Calculated properties

At the PET-OMat-S (machine-learned potential) level, ZrTa₂Fe₃ (#123) (under biaxial strain of -1.2% in the (001) plane) shows an energy relative to the unstrained cell of 3.929 meV/atom and a mean in-plane stress, positive in tension of -3.525 GPa.
According to HSE06 hybrid DFT, Ta₂SnO₆ (#15) ((010)-plane biaxial strain: -4.5%, cell clamped out of plane) (remark: doubtful: two programs disagree under PBEsol) has an energy relative to the unstrained cell of 50.60 meV/atom.
According to r2SCAN meta-GGA, Y2NiAl4Ge2 (I4/mmm) (-1.2% biaxial strain in the (110) plane) has an energy relative to the unstrained cell of 3.990 meV/atom and a mean in-plane stress, positive in tension of -2.952 GPa.
At the PET-OMat-S (machine-learned potential) level, NiAgCu₁₂Ge₂ (#44) ((001)-plane biaxial strain: -3.6%, cell clamped out of plane) shows an energy relative to the unstrained cell of 32.90 meV/atom and a mean in-plane stress, positive in tension of -12.85 GPa.
At the r2SCAN meta-GGA level, WAu₄ (#87) (under uniaxial strain of -1% in the [100] direction) shows an energy relative to the unstrained cell of 0.339 meV/atom and a uniaxial stress, positive in tension of -0.587 GPa.
At the PET-MAD-S 1.6 (machine-learned potential) level, MoWPt₄ (#12) (under biaxial strain of -0.8% in the (100) plane) shows an energy relative to the unstrained cell of 3.559 meV/atom and a mean in-plane stress, positive in tension of -4.651 GPa.
At the HISS level, Y₂AuPd₃ (#99) (under uniaxial strain of +1% in the [100] direction) shows an energy relative to the unstrained cell of 0.333 meV/atom and a uniaxial stress, positive in tension of 0.593 GPa.
At the r²SCAN+rVV10 level, GeSbTe3 (R3m) (+3% biaxial strain in the (0001) plane) (remark: doubtful) shows an energy relative to the unstrained cell of 13.00 meV/atom.
According to r²SCAN+D3(BJ), In2Ga4Te5Se (Cm) (+3% biaxial strain in the (010) plane, other dimensions held) has an energy relative to the unstrained cell of 7.912 meV/atom and a mean in-plane stress, positive in tension of 1.331 GPa.
According to PET-OMat-S (machine-learned potential), Al₇P₄Sb₃ (#146) ((112̄0)-plane biaxial strain: -3%, cell clamped out of plane) has an energy relative to the unstrained cell of 23.17 meV/atom and a mean in-plane stress, positive in tension of -5.399 GPa.
At the EAM (force field) level, Ti₂PtCuAl₂ (#187) (-2.4% [11̄00] uniaxial strain, lateral dimensions fixed) shows an energy relative to the unstrained cell of 3.836 meV/atom and a uniaxial stress, positive in tension of -3.332 GPa.
At the EAM (force field) level, Fe₃Pt₁₂Al (#123) (under biaxial strain of +2.25% in the (001) plane) shows an energy relative to the unstrained cell of 10.10 meV/atom and a mean in-plane stress, positive in tension of 4.863 GPa.
According to HSE06 hybrid DFT, CrMoRu6 (P-6m2) (+3% uniaxial strain along [11-20]) has an energy relative to the unstrained cell of 13.11 meV/atom and a uniaxial stress, positive in tension of 10.86 GPa.
At the mBEEF level, Ti₃InN (#221) ((111)-plane biaxial strain: +2.4%, cell clamped out of plane) shows an energy relative to the unstrained cell of 15.51 meV/atom and a mean in-plane stress, positive in tension of 6.721 GPa.
At the DFT (PBEsol) level, Ga3Al4P6As (R3m) (+3.6% biaxial strain in the (0001) plane, other dimensions held) shows an energy relative to the unstrained cell of 31.61 meV/atom and a mean in-plane stress, positive in tension of 6.378 GPa.
According to EAM (force field), WCu₃ (#225) (under biaxial strain of -3.6% in the (001) plane) has an energy relative to the unstrained cell of 4.617 meV/atom and a mean in-plane stress, positive in tension of -1.535 GPa.
According to DFT-LDA, Ga₅PAs₄ (#44) (under biaxial strain of +3% in the (001) plane) has an energy relative to the unstrained cell of 14.23 meV/atom and a mean in-plane stress, positive in tension of 3.357 GPa.
At the PET-OMAD-S (machine-learned potential) level, HgCd3Se2Te2 (R3m) (-3% biaxial strain in the (10-10) plane) shows an energy relative to the unstrained cell of 10.92 meV/atom and a mean in-plane stress, positive in tension of -1.850 GPa.
At the SevenNet-0 (machine-learned potential) level, SrAuSn₂ (#63) (under uniaxial strain of +1% in the [100] direction) shows an energy relative to the unstrained cell of 0.133 meV/atom and a uniaxial stress, positive in tension of 0.146 GPa.
At the r²SCAN+rVV10 level, IrGa4Al (I4/mcm) (-1.2% biaxial strain in the (001) plane) shows an energy relative to the unstrained cell of 2.507 meV/atom and a mean in-plane stress, positive in tension of -2.075 GPa.
At the r2SCAN meta-GGA level, Sn4SiCGe4 (P1) (+1% biaxial strain in the (001) plane) shows an energy relative to the unstrained cell of 1.756 meV/atom and a mean in-plane stress, positive in tension of 1.294 GPa.
At the PET-OMat-S (machine-learned potential) level, IrN₂ (iridium pernitride) (#14) (under uniaxial strain of +1% in the [010] direction) shows an energy relative to the unstrained cell of 2.307 meV/atom and a uniaxial stress, positive in tension of 7.939 GPa.
According to Stillinger-Weber (force field), Hg2Zn3S2Te3 (R3m) (-1.5% uniaxial strain along [1-100]) has an energy relative to the unstrained cell of 1.258 meV/atom and a uniaxial stress, positive in tension of -0.998 GPa.
According to optB88-vdW, Cd3CaO4 (Cmmm) (+0.5% biaxial strain in the (001) plane) has an energy relative to the unstrained cell of 0.502 meV/atom and a mean in-plane stress, positive in tension of 1.182 GPa.
According to vdW-DF-cx, thortveitite-type In2Ge2O7 (C2/m) (-3.6% biaxial strain in the (100) plane, other dimensions held) has an energy relative to the unstrained cell of 30.11 meV/atom and a mean in-plane stress, positive in tension of -10.90 GPa.
According to MEAM (force field), Mn₅CoNi (#160) (under biaxial strain of +1% in the (0001) plane) has an energy relative to the unstrained cell of 1.989 meV/atom and a mean in-plane stress, positive in tension of 2.533 GPa.
According to N12, arsenopyrite-type rhodium diantimonide (under uniaxial strain of -1.2% in the [100] direction) has an energy relative to the unstrained cell of 1.421 meV/atom and a uniaxial stress, positive in tension of -1.659 GPa.
According to DFT (PBEsol), Pb₂YNbO₆ (#12) (under biaxial strain of +0.8% in the (001) plane) has an energy relative to the unstrained cell of 1.025 meV/atom and a mean in-plane stress, positive in tension of 1.548 GPa.
According to MACE-MPA-0 (machine-learned potential), Hf₂CoCu₃Al₂ (#156) (+1.6% [112̄0] uniaxial strain, lateral dimensions fixed) has an energy relative to the unstrained cell of 2.770 meV/atom and a uniaxial stress, positive in tension of 3.635 GPa.
At the PET-OMat-S (machine-learned potential) level, MoB (molybdenum monoboride) (#141) (under uniaxial strain of +3% in the [001] direction) shows an energy relative to the unstrained cell of 9.599 meV/atom and a uniaxial stress, positive in tension of 9.390 GPa.
At the PET-OMAD-S (machine-learned potential) level, Y₃ZrRh₄ (#123) ((001)-plane biaxial strain: +2%, cell clamped out of plane) shows an energy relative to the unstrained cell of 11.77 meV/atom and a mean in-plane stress, positive in tension of 4.825 GPa.
At the r2SCAN meta-GGA level, CsSnBr₃ (cesium tin bromide) (#127) (under biaxial strain of +3% in the (001) plane) shows an energy relative to the unstrained cell of 7.727 meV/atom and a mean in-plane stress, positive in tension of 1.085 GPa.